Q: What does r²SCAN ΔSCF on r²SCAN+rVV10 geometries give for an F atom (in FN; bonded to N, and to Mg of the surface) of reacted NF3 (split into FN (on Mg and O) and 2 × F (on Mg)) on pristine MgO(100) (coverage 0.71 per nm²) (remark: not checked against measurements; other products may be lower; less sure, as electrons probably drifted into a level that the hole pulls down)?
A: The F 1s binding energy minus that of F bonded to N in gaseous NF3 is -5.31 eV and the core-hole screening part of the F 1s CLS relative to F bonded to N in an isolated NF3 molecule is -2.67 eV.

Q: What does r²SCAN on r²SCAN+rVV10 geometries give for a C atom (bonded to O and Mo; one of 6 alike) of intact adsorbed Mo(CO)6 on HfO2(-111) (monoclinic, hydroxylated, 2.3 terminal OH + 2.3 bridging OH + 2.3 H2O per nm²) (coverage 0.76 per nm²) (remark: less sure, as electrons probably drifted into a level that the hole pulls down)?
A: The final-state partial charge on C from Bader analysis, including the charge of the core hole is 0.41 e and the core-hole-induced increase in the adsorbate's Bader electron count (overestimates CT) is 0.07.

Task: estimate the r²SCAN result for an added boron atom in amorphous WN (in one cell, at the most stable site, with nearby atoms N 1.45, N 1.47, W 2.34, W 2.35, W 2.35, W 2.68, W 2.71 Å away, without zero-point energy) (remark: not checked against measurements; a most stable site has a host atom moved to another place, and a lower one may have been missed; a learned potential made the glass).
Answer: dissolution energy at the most stable site, per atom, with α-rhombohedral B as reference -1.61 eV

Task: estimate the rev-vdW-DF2//r²SCAN+rVV10 result for the ligand transfer F* + SiHCl(CH3)2 → Cl* + SiHF(CH3)2, which hands Cl to the added Al atom (originally bonded to 5 F) on defective α-AlF3(01-12) surface with one AlF3 added as an ad-unit (1.92 nm² cell) (remark: not checked against measurements).
Answer: E(most strongly bound state found) − E(separated reactants) -1.44 eV and ΔE (most strongly bound state found → separated products) 1.40 eV

Q: What does r²SCAN give for the 11 O atoms (those within 4 Å of the defect) at an O vacancy holding one H (charge -1; as H on metal; the missing O was bonded to 2 Ga and 1 Zn; nearest metals Ga at 1.7 Å, Zn at 1.9 Å, Ga at 2.5 Å, Zn at 3.2 Å and Ga at 3.3 Å) in a-In–Ga–Zn–O with cation ratio In:Ga:Zn = 1:3:6 (remark: not checked against measurements; a learned potential made the glass; it may ionize in a larger cell; metals trap two of the electrons, and in HSE06 such forms are almost never as stable as charge +1; without the cell's charged background, about 0.2 eV higher per unit of positive charge)?
A: The average initial-state O 1s core-level binding energy shift relative to the same atoms in the defect-free structure is -0.17 eV.

Q: What does HSE06 on r²SCAN+rVV10 geometries give for Ruddlesden-Popper Sr5Ti4O13 with 1 Sr replaced by Pb per 2 formula units (stress-free, space group P1) (remark: not checked against measurements)?
A: The calculated bandgap energy is 2.6 eV.

Q: What does r²SCAN with a full core hole give for an O atom (neighbours Zn at 2.01 Å (which has 4 O), In at 2.19 Å (6 O), In at 2.21 Å (6 O), In at 2.23 Å (6 O)) in a-In–Ga–Zn–O with cation ratio In:Ga:Zn = 2:1:3 (defect-free, quenched sample 1, 1 eV broadening, energy scale calibrated to ZnO's measured peak) (remark: such values missed their lab check; a learned potential made the glass)?
A: The leading-edge position of the O K-edge XAS at σ_abs = 0.25 Mb is 531.82 eV, the O K-edge XAS intensity-weighted average energy (IWAE, 528–548 eV) is 538.09 eV, the E_peak (O K-edge XAS, peak 1 of 3) is 533.2 eV, the hν at the 2nd of 3 O K-edge absorption maxima is 535.5 eV and the hν at O K-edge XAS peak 3 of 3 is 538.8 eV.

Task: estimate the HSE06 ΔSCF on r²SCAN geometries result for Si on La's site next to interstitial H in hexagonal La2O3 in P-3m1 (charge +2, atom: Si with 4 O at 1.65 to 1.67 Å, part of the defect) (remark: such values missed their lab check; the frozen core may make Si's shifts 10 to 20% too large).
Answer: ΔE_B(Si 2p) relative to Si_La (q = +1) 0.11 eV

Q: What does ωB97M-V/SMD//B3LYP-D4 give for Ge–N bond cleavage in GeF3-NH2 (a cluster model of the oxidized germanium nitride surface) by F⁻ in aqueous solution (3 further explicit waters, etchant at 1 mol/L, associative path) (remark: this method missed its lab check)?
A: The electronic energy of the reactant complex relative to the isolated reactants is -31.0 kJ/mol, the ΔE_el (separated reactants → INT1 adduct) is -79.7 kJ/mol, the second-step (2 H transfers) transition-state electronic energy relative to the reactants at infinite separation is -59.0 kJ/mol, the electronic energy change on forming the second intermediate (an adduct) from the isolated reactants is -103.8 kJ/mol, the relative electronic energy of TS3 (transfer of 2 H, separated reactants = 0) is -87.4 kJ/mol and the relative electronic energy of intermediate 3 (adduct, separated reactants as zero) is -128.3 kJ/mol.

Task: estimate the RPBE at r²SCAN's lattice result for Cl on Te's site next to interstitial H in ZnTe in F-43m (charge 0, C2v symmetry, local vibrational mode: the highest of 4, an asymmetric Zn-H-Zn stretch) (remark: rough, as the stretch pulls hard on its neighbours).
Answer: harmonic vibrational frequency (64-site supercell, single k-point) 1496 cm^-1

Q: What does r²SCAN give for vacancy-mediated Co diffusion in IrAl intermetallic in Pm-3m (on Ir's site, paired with a vacancy of Ir)?
A: The net atomic charge of Co from Bader analysis, lowest-energy state is -0.88 e, the magnetic moment of Co in the lowest-energy state is 1.40 μB, the ΔV_rel (ground state) is -7.9 Å^3, the shortest Co-Al distance in the lowest-energy state is 2.52 Å and the shortest Co-Ir distance in the lowest-energy state is 2.99 Å.

Task: estimate the HSE06 ΔSCF on r²SCAN+rVV10 geometries result for a surface O atom (bonded to 3 Al, and to Si of the adsorbate; 2.8 Å below the adsorbate-free surface's top heavy atom; one of 2 alike) beside the adsorbed product of the step O-H* + SiH2(NEt2)2 → O-SiH2(NEt2)* + HNEt2 on chlorinated α-Al2O3(0001) slab with a terminal Cl density of 5.1 nm⁻² and a bridging OH density of 5.1 nm⁻² (coverage 0.73 per nm²) (remark: its lab check passed, but had no case like this; the product may have lower forms).
Answer: BE(O 1s) relative to E_vac of the surface prior to adsorption (single-line experimental calibration) 538.44 eV and O 1s relative binding energy (substrate line set to zero) 0.37 eV

Q: What does optB86b-vdW on r²SCAN geometries give for the point defect La_Ta in tantalum nitride Ta5N6 in P63/mcm (the lowest of the inequivalent sites) (remark: not checked against measurements)?
A: The heat of solution of lanthanum (references: bulk La and bulk Ta) is 1.55 eV.

Task: estimate the result of a mean-field microkinetic model on rev-vdW-DF2 (worse than guessing on published processes) for thermal ALD of TaN on N-terminated ε-TaN(10-11) from Ta(CH3)3Cl2, then H2, then NH3 (doses: 10 Pa for 2 s then 100 Pa for 10 s then 100 Pa for 10 s, with 5 s purges) (remark: this model missed its lab check; the model lacks some of a nitride's states, so a lack of growth may be false; growth from the precursor alone may be false; the model has no sink for the precursor's carbon, so any that stays limits growth; no growth of TaN; that may be false, as this functional puts deposition too far uphill).
Answer: net N atom uptake per ALD cycle at 100 °C 0.00 atoms/nm², net Ta atom uptake per ALD cycle at 100 °C 0.00 atoms/nm², net N atom uptake per ALD cycle at 200 °C 0.020 atoms/nm² and net Ta atom uptake per ALD cycle at 200 °C 0.012 atoms/nm²

Q: What does r²SCAN+rVV10 give for the reaction Si-OH + H2S → Si-SH + H2O of one molecule with one Si-OH bond in non-crystalline SiO2 with 1 mol of OH per 6 mol of Si (simulation cell Si36O75H6) (at one 1.61 Å bond picked as typical, with the attacked Si bonded to 4 O, and the leaving O to 1 H and 1 Si at an angle of 117° to the bond, in the product) (remark: the glass is a bond-switching model)?
A: The Bader effective charge of the Si being attacked is 3.13 e and the partial charge (Bader) on the molecule's S is -0.64 e.

Q: What does r²SCAN+rVV10//rev-vdW-DF2 give for I abstraction from CH3CH2I* forming C2H5* and I* on Rh(111) functionalized with 1.9 acac per nm² (1.57 nm² cell, acac: acetylacetonate) (remark: not checked against measurements; the slab's lower magnetic state isn't used)?
A: The reaction energy for separately adsorbed reactants and products is -1.65 eV.

Task: estimate the one-shot HSE06 on r²SCAN+rVV10 orbitals and geometries result for an unsupported w-ZnO(0001) film (P6_3mc, 7 cation layers) (2×2 cell, with 2 × (OH⁻ added on the positive face and H⁺ added on the negative face) per 36 Å² cell) (remark: this method missed its lab check; sensitive to the arrangement of H; the k-mesh can miss a band edge).
Answer: ionisation energy from the bulk band edge (polarisation's positive face) 5.44 eV and depth of the bulk valence band maximum below the vacuum level of the negative polar face 5.85 eV

Task: estimate the PBEsol + Landauer transport result for the Sn-decorated Σ7(321)/[-111] STGB in bcc-Mo (substituting for Mo, 2.69 solute atoms per nm²) (remark: the same calculation in r2SCAN missed its lab check on pure metals' clean boundaries; may not be converged).
Answer: RA_doped − RA_clean 0.157 fΩ m², areal resistance 0.895 fΩ m², mean electron reflectance 52.5 % and Landauer conductance per unit cross-sectional area 0.5861 ×10¹⁵ S/m²

Q: What does HSE06 give for the point defect N_i in IGZO in P2/m (Ga and Zn ordered in rows, charge 0, spin 1/2, about Cs symmetry, nucleus: Zn with 4 O at 1.96 to 1.99 Å, 3.22 Å from the atom with the most spin, mean of 2 alike) (remark: the isotropic part lacks core polarization)?
A: The ⁶⁷Zn A-tensor principal value closest to zero is -0.19 MHz, the middle ⁶⁷Zn A-tensor principal value (ordered by magnitude) is -0.57 MHz and the ⁶⁷Zn HFC tensor eigenvalue of greatest magnitude is -0.71 MHz.

Task: estimate the HSE06 + transition-state theory with a kT/h prefactor result for a regular N atom near the interface of nitrided SiO2 on the polar faces of 4H-SiC (1.2 Å into the amorphous SiO2 from interface 1, the Si face, (0001), of 4H-SiC against nitrided SiO2, total charge +1, reaction: H in a bond of the channel → H on the interface's N) (remark: one path at one site in one model; not checked against measurements).
Answer: log10(k_f/s⁻¹) with zero-point energy correction at 125 °C 9.3, log10(k_f/s⁻¹) with zero-point energy correction at 400 °C 11.0, log10(k_rev/s⁻¹) with zero-point energy correction at 125 °C -13.2 and log10(k_rev/s⁻¹) with zero-point energy correction at 400 °C -2.3

Task: estimate the B3LYP-D4/C-PCM result for the third transition state in the aqueous cleavage of the Si-H bond of Si(SiH3)2F-H (a cluster model of silicon) by NH2O⁻ (3 further explicit waters, etchant at 1 mol/L, associative path; at this point: Si-H breaks and H transfer).
Answer: d(Si–H) for the bond to the leaving group 1.878 Å and imag. freq. (abs. value) 960 cm^-1

Q: What does r²SCAN give for a Si vacancy with added 4 H near the interface of SiO2 on Si0.75Ge0.25(110) strained to Si (2.9 Å into the Si0.75Ge0.25 from interface 1) (remark: one site in one model; includes a wider rearrangement of the stack; its rebonding leaves an atom further out short of a bond; not checked against measurements)?
A: The reaction energy ΔE of passivation by atom exchange with H2 molecules, for a Fermi level in the middle of the Si0.75Ge0.25 band gap (ΔE < 0 if exothermic) is -1.53 eV.

Task: estimate the r²SCAN+rVV10//rev-vdW-DF2 result for the reaction NH3* → NH2* + H* on Ru/Si-terminated CsCl-type RuSi(110) precovered with 6.2 N per nm² (0.97 nm² cell) (remark: the same calculation in rev-vdW-DF2 missed its lab check on clean surfaces' barriers; the surface itself rearranges).
Answer: activation barrier relative to the adsorbed reactant 1.60 eV and transition-state energy relative to that on the clean surface, both referenced to the gas phase -0.44 eV

Q: What does rev-vdW-DF2 give for CH3CCHCCH2 adsorbed on Al-terminated RuAl(100) precovered with 7.4 Al per nm² (1.07 nm² cell) (remark: this method missed its lab check on clean surfaces)?
A: The formation energy relative to CH4(g) and H2(g) is 4.71 eV and the shift in adsorption energy vs. the clean surface (positive if weaker) is -0.39 eV.

Q: What does HSE06 give for the Y_Zr–F_O pair in ordered Hf0.5Zr0.5O2 in Pc (polar orthorhombic phase, Hf and Zr in alternate (001) planes, charge -1, spin 1/2, on the O site with 1 Hf and 2 Zr at a mean 2.11 Å, about C1 symmetry, nucleus: Hf with 7 O at 2.05 to 2.25 Å, 3.24 Å from the atom with the most spin) (remark: hardly checked against measurements for such a metal; this charge is never the stable one; the isotropic part lacks core polarization)?
A: The ¹⁷⁷Hf principal hyperfine coupling constant (smallest in magnitude) is -3.14 MHz, the intermediate-magnitude principal value of the ¹⁷⁷Hf hyperfine tensor is -9.44 MHz and the hafnium-177 hyperfine interaction tensor eigenvalue farthest from zero is -11.4 MHz.

Q: What does PW6B95-D3(BJ)//ωB97X-D3(BJ) give for the gas-phase abstraction reaction Rh(C5H4C2H5)(CO)2 + OH → Rh(cyclo[C(CHCH3)CHCHCHCH])(CO)2 + H2O (remark: the same calculation in ωB97M-V missed its lab check on transition metals' reaction enthalpies)?
A: The enthalpy change of the reaction at 298 K is -129.7 kJ/mol.

Task: estimate the RPBE + harmonic transition-state theory on rescaled rev-vdW-DF2 geometries and vibrations result for diffusion of subsurface F toward the Si-terminated ZrSi2(021) surface (axes c < a < b, the most weakly bound atom of an adsorbed layer of 4.9 F atoms/nm² (3 per cell), with the others left on the surface, from its most stable site 2.58 to 5.16 Å deep to that up to 2.58 Å deep) (remark: not checked against measurements; the saddle leads to a state with another adatom moved).
Answer: base-10 logarithm of the rate constant in s⁻¹ at 200 °C 9.1, base-10 logarithm of the rate constant in s⁻¹ at 300 °C 9.8 and base-10 logarithm of the rate constant in s⁻¹ at 400 °C 10.2

Task: estimate the PBEsol result for the band of the O-H stretch of hydrogen-bonded OH bonded to Ru and Si (one mode per cell) at the reacting site after the step O-Ru(C5H5)(CO)2* + H2O → O-Ru(OH)(CO)2* + CpH (earlier: RuCpEt(CO)2 binds at O-H and loses Et as C2H6) on α-cristobalite SiO2(101) with 4.9 single silanols per nm² (1.6 nm² cell) (remark: not checked against measurements; the product may have lower forms).
Answer: IR intensity per cell from the dynamic dipole normal to the surface 74 km/mol

Q: What does binary-encounter-Bethe (BEB) theory on G0W0 levels//ωB97X-D3(BJ) give for gaseous Mo(CO)5(py) (name: pentacarbonyl(pyridine)molybdenum) (remark: not checked against measurements)?
A: The electron-impact ionisation rate coefficient for Maxwellian electrons at kT = 2 eV is 1.8e-15 m³/s, the electron-impact ionisation rate coefficient for Maxwellian electrons at kT = 3 eV is 1e-14 m³/s, the electron-impact ionisation rate coefficient for Maxwellian electrons at kT = 5 eV is 5.1e-14 m³/s and the electron-impact ionisation rate coefficient for Maxwellian electrons at kT = 10 eV is 2.4e-13 m³/s.

Q: What does r²SCAN give for an O atom (bonded to 1 In, 1 Ga and 1 Zn; 3.00 Å from the defect) at interstitial H (charge -1; as H on metal; nearest metals Ga at 1.6 Å, Zn at 1.8 Å, Ga at 2.9 Å, Ga at 3.2 Å and In at 3.4 Å) in amorphous In-Ga-Zn oxide (In:Ga:Zn = 3:2:1) (remark: such values missed their lab check; a learned potential made the glass; usually not the lowest form at this charge)?
A: The ¹⁷O quadrupolar coupling constant C_Q is 5.48 MHz and the asymmetry parameter of the nuclear quadrupole interaction is 0.81.

Q: What does PBEsol on r²SCAN+rVV10 geometries give for a freestanding (100)-oriented Hf0.5Zr0.5O2 thin film 6 cation layers thick, cut from the ferroelectric orthorhombic Pca2_1 phase (polar axis c, Hf and Zr in alternate planes, 1×2 cell, bare, doped with 2 Dy for Hf and 1 O vacancy per 51 Å² cell, dopants in the middle layers) (remark: not checked against measurements; the doped film is only metastable; includes a rearrangement of a face)?
A: The dopant solution energy per Dy atom, bixbyite Dy2O3 consumed and monoclinic HfO2 released is 0.499 eV per Dy.

Q: What does rev-vdW-DF2 give for CH3 adsorbed on Si-terminated NbSi2(10-12) precovered with 3.9 N(CH3)2 per nm² (1.53 nm² cell)?
A: The adsorbate net charge from Bader charge analysis is -0.70 e, the change in work function due to adsorption is -0.11 eV and the wavenumber of the stiffest harmonic adsorbate mode is 3070 cm^-1.